A neutral native Ag interstitial (Agᵢ) in hcp Ag (36-atom cell, from the pure elements) was studied in GFN1-xTB (tight binding) (remark: doubtful), where its formation energy E_f equals 3.3 eV.

A neutral native N interstitial (Nᵢ) in Mg₂SnSiN₄ in I4̄, no. 82 (32-atom cell, from the pure elements) was studied in LDA, where its formation energy E_f equals 3.1 eV.

Within r²SCAN, a neutral Cu interstitial in In7As6Sb in I-4m2 (28-atom cell, from the pure elements) (remark: doubtful) is found to have a formation energy E_f of 1.7 eV.

Within PET-OMat-S+D3(BJ) (machine-learned potential), a neutral missing Nb atom (v(Nb)) in NbFeSb in F4̄3m, no. 216 (24-atom cell, from the pure elements) is found to have a formation energy E_f of 3.2 eV.

Within r²SCAN, a neutral missing Nb atom (v(Nb)) in ZrNbC₂ in R3̄m, no. 166 (28-atom cell, from the pure elements) is found to have a formation energy E_f of 6.7 eV.

Within LDA, a neutral missing Ge atom (v(Ge)) (site 5 of 5) in SnSi₄Ge₅ in Cm, no. 8 (30-atom cell, from the pure elements) is found to have a formation energy E_f of 2.1 eV.

A neutral missing K atom (v(K)) in KFeSe₂ in C2, no. 5 (32-atom cell, from the pure elements) was studied in r²SCAN, where its formation energy E_f equals 3.3 eV.

Within PET-OMat-S (machine-learned potential), a neutral Ca interstitial in SrCa6Pb in P4/mmm (32-atom cell, from the pure elements) is found to have a formation energy E_f of 1.4 eV.

Within r²SCAN, a neutral H interstitial in Ge4STe3 in Cm (32-atom cell, from the pure elements) is found to have a formation energy E_f of 1.0 eV.

Within PBE, a neutral missing O atom (v(O)) in Rb₂Sn₂O₃ in R3̄m, no. 166 (28-atom cell, from the pure elements) is found to have a formation energy E_f of 3.9 eV.

A neutral Sb-on-Ga antisite in zinc-blende GaSb in F-43m (32-atom cell, Sb-rich) was studied in PBEsol+D3(BJ) (remark: doubtful: it includes the strain energy of another functional's geometry), where its formation energy E_f equals 1.3 eV.

Within PBEsol, a neutral missing Ru atom (v(Ru)) in RuGe in Pm3̄m, no. 221 (32-atom cell, Ru-rich) (remark: doubtful) is found to have a formation energy E_f of 1.4 eV.

A neutral missing H atom (v(H)) (site 2 of 2) in KZnLaH₆ in P3m1, no. 156 (54-atom cell, from the pure elements) was studied in WC (remark: doubtful: it includes the strain energy of another functional's geometry), where its formation energy E_f equals 1.2 eV.

Within LDA, a neutral O interstitial (Oᵢ) in alpha-ZnAl₂S₄ (28-atom cell, from the pure elements) is found to have a formation energy E_f of -0.9 eV.

Neutral Al on the In site (Al(In)) in InAlN₂ in I4̄2d, no. 122 (32-atom cell, from the pure elements) was studied in SevenNet-l3i5+D3(BJ) (machine-learned potential), where its formation energy E_f equals -2.5 eV.

Within PBEsol, a neutral Si vacancy (next to 2 Co, 4 Ni and 2 Si) in CoNiSi2 in Pmc21 (32-atom cell, from the pure elements) is found to have a formation energy E_f of 3.3 eV.